compound; space group; system; method; remark; result
InGaS2; -; sheet, two layers, parallel, S over S; LDA; doubtful; electron affinity 5.1 eV
GeSb2S4; -; 2D form, two layers, turned 180°, S over Sb; MS2; -; density of states within about 0.2 eV of the Fermi level 0.063 states/eV per atom
InGaTe2; -; 2D form; r²SCAN+D3(BJ); -; "lattice constant a 4.182 Å; mean distance to the nearest neighbour 2.684 Å; height between the outermost atoms 5.278 Å"
Pb2Cd2Se2TeS; Pc; 2 + 2 superlattice; LDA; -; formation energy -0.5 eV/atom
Co2Pd2Si3Ge; Pm; -; r2SCAN; -; density of states within about 0.4 eV of the Fermi level 0.340 states/eV per atom
ZrTe2; -; 2D form, two layers, parallel, Te over Zr; PBE; -; work function 4.8 eV
Y2Al2SiGe; C2/m; 2 + 2 superlattice; PET-OMAD-S (machine-learned potential); -; volume 19 Å³/atom
TaTiNb2Re4; P21/m; 2 + 2 superlattice; PBE; -; formation energy -0.2 eV/atom
TaNbO4F2; P4/mmm; 1 + 1 superlattice; PBE; -; calculated band gap 1.1 eV
TiZrN2; P-6m2; -; PBEsol; -; "density 6.562 g/cm³; mean distance to the nearest neighbour 2.176 Å; lattice constant a 3.048 Å; lattice constant c 5.255 Å; mean distance from Ti to its 6 nearest neighbours 2.156 Å"
NbWMo2C2Si2; P3m1; 2 + 2 superlattice; r2SCAN; -; formation energy -0.1 eV/atom
AlZnFe2Co4; P4/mmm; 1 + 1 superlattice; LDA; -; calculated band gap 0.0 eV
Fe2Rh2N; P4/mmm; -; SevenNet-0 (machine-learned potential); -; "shear modulus (Hill average) 55.49 GPa; Young's modulus (Hill average) 155.1 GPa; elastic constant C11 332.1 GPa; elastic constant C12 226.8 GPa; elastic constant C13 162.3 GPa; elastic constant C33 520.8 GPa"
BiSbSe3; -; 2D form, two layers, parallel, Se over Sb; r²SCAN+D3(BJ); -; binding energy of the two layers 0.291 J/m²
Ti4GaSn; P-6m2; 1 + 1 superlattice; PBEsol; -; volume 17 Å³/atom
InGaSSe; -; 2D form, two layers, turned 180°, Se over Ga; PBE+D3(BJ); -; electron affinity 4.7 eV